{"compound": "B1 Rb1 S4 U1", "space_group": "P2₁/m", "method": "r²SCAN", "number of electrons in occupied 3p states per S atom": 4.5, "centroid of the occupied S 3p PDOS (E_VBM = 0) [eV]": -2.83}
{"compound": "Pd4Pt5Ga4", "space_group": "I4/m", "method": "r²SCAN", "number of electrons in occupied 4p states per Ga atom": 2.1, "centroid of the occupied Ga 4p PDOS (E_F = 0) [eV]": -4.48}
{"compound": "Zn3Sn", "space_group": "P-1", "method": "r²SCAN", "number of electrons in occupied 3d states per Zn atom": 10, "centroid of the occupied Zn 3d PDOS (E_F = 0) [eV]": -7.86, "number of electrons in occupied 5s states per Sn atom": 1.8, "centroid of the occupied Sn 5s PDOS (E_F = 0) [eV]": -7.27, "number of electrons in occupied 5p states per Sn atom": 3.4, "centroid of the occupied Sn 5p PDOS (E_F = 0) [eV]": -3.06}
{"compound": "Al13 In3 S21", "space_group": "Cm", "method": "r²SCAN", "number of electrons in occupied 5s states per In atom": 1.9, "centroid of the occupied In 5s PDOS (E_VBM = 0) [eV]": -2.03, "number of electrons in occupied 5p states per In atom": 0.8, "number of electrons in occupied 3p states per Al atom": 1.6, "number of electrons in occupied 3p states per S atom": 4.7, "centroid of the occupied S 3p PDOS (E_VBM = 0) [eV]": -2.61}
{"compound": "Cs3 La2 Pu1 Se6", "space_group": "C2/m", "method": "r²SCAN+rVV10", "number of electrons in occupied 5p states per Cs atom": 6.0, "centroid of the occupied Cs 5p PDOS (E_VBM = 0) [eV]": -8.91, "number of electrons in occupied 5d states per La atom": 1.7, "number of electrons in occupied 4f states per La atom": 0.2, "centroid of the occupied La 4f PDOS (E_VBM = 0) [eV]": -1.60, "number of electrons in occupied 6d states per Pu atom": 2.0}
{"compound": "Bi1 Br1 O2 Sr1", "space_group": "Cmcm", "method": "r²SCAN", "number of electrons in occupied 6s states per Bi atom": 1.7, "centroid of the occupied Bi 6s PDOS (E_VBM = 0) [eV]": -8.11, "number of electrons in occupied 6p states per Bi atom": 1.5, "centroid of the occupied Bi 6p PDOS (E_VBM = 0) [eV]": -3.04, "number of electrons in occupied 2p states per O atom": 5.1, "centroid of the occupied O 2p PDOS (E_VBM = 0) [eV]": -1.97}
{"compound": "Fe2 Pd1 Zr6", "space_group": "Immm", "method": "r²SCAN", "number of electrons in occupied 4d states per Zr atom": 3.1, "centroid of the occupied Zr 4d PDOS (E_F = 0) [eV]": -1.83, "number of electrons in occupied 3d states per Fe atom": 6.9, "centroid of the occupied Fe 3d PDOS (E_F = 0) [eV]": -2.05, "number of electrons in occupied 4d states per Pd atom": 9.2, "centroid of the occupied Pd 4d PDOS (E_F = 0) [eV]": -3.79}
{"compound": "Be1 Co3 Si4 U2", "space_group": "P4̄m2", "method": "r²SCAN", "number of electrons in occupied 3p states per Si atom": 2.7, "centroid of the occupied Si 3p PDOS (E_F = 0) [eV]": -3.60}